We ran PBEsol on Co4RhV in F-43m (remark: doubtful) and found that its total magnetic moment per atom is 0.92 μB per atom.
When RbSbF6 (rubidium hexafluoroantimonate) in Fm-3m (at the lattice parameters of CsSbF6) is calculated with DD-PBE0, the calculated minimum vertical band gap is 13.60 eV.